The (110) surface of Mo4Cr5 in I4/mmm (6.3 Å film) was studied in DFT-LDA, where its DOS near EF (about ±0.2 eV) equals 1.152 states/eV per atom.
A (010) thin film of HfCo6Zn5 (~12 Å thick ({110} of the parent cubic lattice)) was studied in HISS (remark: doubtful: a missing or small moment may come from starting with too little spin, or none), where its DOS near EF (about ±0.2 eV) equals 0.369 states/eV per atom.